Simulation summary

According to PET-MAD-S 1.6 (machine-learned potential), HfScW2V2 intermetallic [Imm2] has a bulk modulus K of 151 GPa.

According to DFT-PBE, Sc2SeTe2 [P-6m2] has a bulk modulus K of 49 GPa.

According to GFN1-xTB (tight binding), Si4Ge3C [P-43m] has a bulk modulus K of 100 GPa.

At the DFT-r2SCAN level, Sn2GeSiO8 [P2/m] shows a bulk modulus K of 244 GPa.